Simulation summary

We ran LDA on GeO2Zn [P3m1] (in the CdZnO2 lattice) and found that its hole effective mass (harmonic mean over directions) is 1.202 m_0.